Computed values

TaRuGe (tantalum ruthenium germanide) (space group P-6m2, hexagonal) / PBEsol (remark: without LO-TO splitting) / ω_max(Γ) 278 cm-1
Ba3Mg2Cu2P4 (barium magnesium copper phosphide) (space group P-3m1, trigonal) / MACE-MPA-0 (machine-learned potential) (remark: without LO-TO splitting) / ω_max(Γ) 300 cm-1
AlPbO3 (aluminum lead oxide) (space group P-31m, trigonal), uniaxial strain ε = -0.5% along [11-20] / HSE06 / theoretical min. direct gap 1.461 eV / E(ε) − E(0) 0.209 meV per atom / longitudinal stress in uniaxial tension (+) or compression (−) -0.911 GPa
Ba2Sr2P2O (space group I4/mmm, tetragonal), (001)-plane biaxial strain: -1% / r2SCAN / min. optical phonon freq. at Γ (imag. as negative) 58.37 cm-1
InPS3 (space group C2/m, monoclinic) / r2SCAN+D3(BJ) (remark: doubtful) / hole effective mass (harmonic mean over directions) 0.598 m_e
Ag-In-Sn compound Ag4InSn (space group Amm2, orthorhombic) / HSE06 / average DOS within approximately ±0.4 eV of the Fermi level 0.218 states/eV per atom / mixing energy relative to Ag2In and Ag2Sn in the Cmcm structure -8.140 meV per atom
MoSi2-type Ti2Zn / r2SCAN / ρ_calc 5.545 g/cc / average distance from each atom to its closest neighbor 2.749 Å / mean nearest-neighbour (NN) distance of zinc for a coordination number of 8 2.749 Å
CaMgTl2Br3Cl3 (space group P1, triclinic) / GW (G₀W₀@PBEsol) (remark: doubtful: the cells may differ in a second way, such as a distortion that only some of them made, so their differences needn't come from the stated change) / theoretical band gap 5.19 eV
tantalum monosulfide (space group P63/mmc, hexagonal) / HSEsol / theoretical band gap 0.00 eV
cubic perovskite potassium tantalum oxide, optimized from Pm-3m input geometry / PBEsol / ν_H 0.239 / polycrystalline longitudinal sound velocity 7.325 km s⁻¹ / transverse wave speed c_T in a polycrystalline solid 4.290 km s⁻¹ / Debye temperature Θ_D from the average sound velocity 606.9 K; vs experiment: Poisson's ratio = 0.27, Debye temperature = 594 K (cubic perovskite, from elastic constants)
PtCu3Al4 (space group P4/mmm) / MACE-MPA-0 (machine-learned potential) (remark: without LO-TO splitting) / ω_max(Γ) 355 cm-1
BaSr2CaTe4 (barium strontium calcium telluride) (space group P2/m, monoclinic) / MACE-MPA-0 (machine-learned potential) / E_f -1.73 eV/atom